formula & space group & theory & average DOS within approximately ±0.2 eV of the Fermi level [states/eV per atom] & ⟨v$_F$⟩ [10⁵ m/s] \\
\hline
ZnSn & No. 187 & MS2 & 0.395 & 14.38 \\